Calculated properties

## wurtzite GaN (space group P63mc), B on Ga's site next to Cd on Ga's site, charge 0, spin 1/2, about C1 symmetry, nucleus: Ga with 4 N at 1.93 to 2.03 Å, 2.03 Å from the atom with the most spin
PBEsol on HSE06 geometries results
remark: the isotropic part lacks core polarization
Fermi contact term for ⁶⁹Ga: -56.3 MHz
⁶⁹Ga anisotropic hyperfine parameter b (A∥ = a + 2b): 1.94 MHz

## β-Ga₂O₃, point defect Be_{Ga}, charge +1, spin 1, on the Ga site with 4 O at a mean 1.84 Å, about C1 symmetry, nucleus: Ga with 4 O at 1.83 to 1.87 Å, 5.13 Å from the atom with the most spin
DD-PBE0 on HSE06 geometries results
remark: a lower, rearranged state exists; the isotropic part lacks core polarization
Fermi contact term for ⁶⁹Ga: -12.2 MHz
⁶⁹Ga anisotropic hyperfine parameter b (A∥ = a + 2b): 0.32 MHz

## ZB GaAs, S_{As}-Hᵢ pair, charge +1, spin 1/2, about C3v symmetry, nucleus: Ga with 1 H at 1.76 Å and 3 As at 2.42 Å, 3.36 Å from the atom with the most spin
DD-PBE0 on HSE06 geometries results
remark: this charge is never the stable one; the isotropic part lacks core polarization
Fermi contact term for ⁶⁹Ga: 399 MHz
⁶⁹Ga anisotropic hyperfine parameter b (A∥ = a + 2b): 83.7 MHz